Computed values

formula, system, method, remark, result
α-cristobalite SiO2(101) surface with 4.9 single silanol groups per nm², "C atom (in C4H10AlO4; bonded to 3 H and Al) of the adsorbed product of the step O-AlMe(OiPr)* + O3 → O-AlMe(OCMe2-OOOH)* (earlier: AlMe2(OiPr) monomer binds at O-H and loses Me as CH4), at a coverage of 0.61/nm²", r2SCAN+rVV10, the product may have lower forms, minimum C–H bond length 1.09 Å; longest C-H bond distance 1.10 Å; d(C–Al) 1.94 Å; height above the topmost non-hydrogen atom of the adsorbate-free surface 2.3 Å
amorphous Al2O3 with 7.2 OH groups/nm², "C atom (bonded to 3 H and O) of intact adsorbed MeOH, at a coverage of 0.90/nm²", r2SCAN+rVV10, "one small patch, and a learned potential made the glass; the surface is metastable, as it has a lower form", minimum C–H bond length 1.08 Å; longest C-H bond distance 1.09 Å; d(C–O) 1.45 Å; height above the topmost non-hydrogen atom of the adsorbate-free surface 1.0 Å
pristine surface of amorphous InGaZnO4, "C atom (bonded to 3 H and N; one of 8 alike) of intact adsorbed Zr(NMe2)4, at a coverage of 0.86/nm²", r2SCAN+rVV10, "one small patch, and a learned potential made the glass; partly dissociated, with a bond stretched by over 18%", minimum C–H bond length 1.09 Å; longest C-H bond distance 1.10 Å; d(C–N) 1.47 Å; height above the topmost non-hydrogen atom of the adsorbate-free surface 0.8 Å
"Si(100)-(2×1), with one Cl on each dimer atom", "C atom (bonded to 2 H and 2 C; one of 2 alike) of intact adsorbed BuNH2, coverage 0.85 per nm²", r2SCAN+rVV10, -, minimum C–H bond length 1.09 Å; longest C-H bond distance 1.10 Å; shortest C–C bond length 1.52 Å; length of the longest carbon–carbon bond 1.53 Å; height above the topmost non-hydrogen atom of the adsorbate-free surface 3.4 Å
clean AlN(10-10) surface, "C atom (bonded to 3 H and C) of intact adsorbed acetic acid, at a coverage of 1.08/nm²", r2SCAN+rVV10, "at best metastable, as a reacted form is lower", minimum C–H bond length 1.09 Å; longest C-H bond distance 1.10 Å; carbon–carbon bond length 1.52 Å; height above the topmost non-hydrogen atom of the adsorbate-free surface 2.4 Å
Mo(110) with one threefold-site O atom per two top-layer Mo atoms (2×1 periodicity), "C atom (bonded to 3 H and N; C-N 1.45 Å) of intact adsorbed HfCp(NMe2)3, at a coverage of 0.89/nm²", r2SCAN+rVV10, "at best metastable, as a reacted form is lower", minimum C–H bond length 1.08 Å; longest C-H bond distance 1.10 Å; height above the topmost non-hydrogen atom of the adsorbate-free surface 2.6 Å
"p(2×2)-O/Ir(111) (0.25 ML, fcc hollow)", "C atom (bonded to 3 H and C) of intact adsorbed BuSH, at a coverage of 0.98/nm²", r2SCAN+rVV10, -, minimum C–H bond length 1.09 Å; longest C-H bond distance 1.10 Å; carbon–carbon bond length 1.52 Å; height above the topmost non-hydrogen atom of the adsorbate-free surface 2.6 Å
pristine (001) facet of C54-type TiSi2, "C atom (bonded to 3 H and C) of intact adsorbed GaEt3, at a coverage of 0.64/nm²", r2SCAN+rVV10, "the thin slab distorts; the surface is metastable, as it has a lower form; at best metastable, as a reacted form is lower", minimum C–H bond length 1.09 Å; longest C-H bond distance 1.10 Å; carbon–carbon bond length 1.53 Å; height above the topmost non-hydrogen atom of the adsorbate-free surface 3.4 Å
clean RuAl(110) surface, "C atom (bonded to 2 H and 2 C; one of 2 alike) of intact adsorbed BuSH, at a coverage of 1.00/nm²", r2SCAN+rVV10, "at best metastable, as a reacted form is lower", minimum C–H bond length 1.09 Å; longest C-H bond distance 1.10 Å; carbon–carbon bond length 1.53 Å; height above the topmost non-hydrogen atom of the adsorbate-free surface 4.2 Å
bare Ru(0001), "C atom (bonded to 3 H and C; C-C 1.50 Å; one of 3 alike) of intact adsorbed Si(OEt)4, coverage 0.99 per nm²", r2SCAN+rVV10, -, minimum C–H bond length 1.09 Å; longest C-H bond distance 1.10 Å; height above the topmost non-hydrogen atom of the adsorbate-free surface 3.5 Å
"bare CoSi2(111), ending in a Si-Co-Si trilayer", "C atom (in C6H18N3Sn; bonded to 3 H and N; one of 6 alike) of reacted Sn(NMe2)4 (split into C6H18N3Sn (on Co and Si) and C2H6N (on Si)), coverage 0.91 per nm²", r2SCAN+rVV10, other products may be lower, minimum C–H bond length 1.09 Å; longest C-H bond distance 1.10 Å; d(C–N) 1.47 Å; height above the topmost non-hydrogen atom of the adsorbate-free surface 2.7 Å
bare monoclinic HfO2(001), "C atom (in C2H5O; bonded to 3 H and C) of reacted EtOH (split into C2H5O (on Hf) and H (on O)), coverage 0.95 per nm²", r2SCAN+rVV10, "the surface is metastable, as it has a lower form; other products may be lower", minimum C–H bond length 1.09 Å; longest C-H bond distance 1.10 Å; carbon–carbon bond length 1.51 Å; height above the topmost non-hydrogen atom of the adsorbate-free surface 2.3 Å
bare m-ZrO2(-111) surface, "C atom (in C2H6N; bonded to 3 H and N; 1.3 Å above the adsorbate-free surface's top heavy atom) of the adsorbed product of the step SiMe3(NMe2) → SiMe3* + NMe2*, at a coverage of 0.75/nm²", r2SCAN+rVV10, the product may have lower forms, minimum C–H bond length 1.09 Å; longest C-H bond distance 1.12 Å; d(C–N) 1.47 Å
clean GaAs(110) surface, "C atom (bonded to 3 H and N; one of 2 alike) of intact adsorbed SiMe3(NMe2), at a coverage of 0.74/nm²", r2SCAN+rVV10, -, minimum C–H bond length 1.09 Å; longest C-H bond distance 1.10 Å; d(C–N) 1.48 Å; height above the topmost non-hydrogen atom of the adsorbate-free surface 1.6 Å
amorphous Ta2O5 with 4.7 OH groups/nm², "C atom (in C2H6Al; bonded to 3 H and Al; one of 2 alike) of the adsorbed product of the step O-H* + AlMe3 → O-AlMe2* + CH4, at a coverage of 0.79/nm²", r2SCAN+rVV10, "one small patch, and a learned potential made the glass; the surface is metastable, as it has a lower form; the product may have lower forms", minimum C–H bond length 1.09 Å; longest C-H bond distance 1.10 Å; d(C–Al) 1.96 Å; height above the topmost non-hydrogen atom of the adsorbate-free surface 0.3 Å
adsorbate-free Cu (111) facet, "C atom (bonded to 3 H and Si; one of 3 alike) of intact adsorbed SiMe3(OMe), at a coverage of 1.14/nm²", r2SCAN+rVV10, -, minimum C–H bond length 1.09 Å; longest C-H bond distance 1.10 Å; d(C–Si) 1.86 Å; height above the topmost non-hydrogen atom of the adsorbate-free surface 3.1 Å